Simulation summary

Compound & Space group & Case & Functional & Surface energy [J/m2] \\
\hline
FeSi & Pm-3m & (110) surface, 13.5 Å film & GGA-PBEsol & 2.0 \\